Computed values

At the r2SCAN meta-GGA level, an In_Pb center (site 2 of 3) in SnCdPb3Te5 in Cm, monoclinic (site fraction 1/9) shows a substitution energy of 0.4 eV.
According to r²SCAN+SOC, a Sb_Bi center in BiSn4La3 in I4/mcm, tetragonal (site fraction 1/4) (remark: doubtful: it includes the strain energy of another functional's geometry) has a substitution energy of -0.6 eV.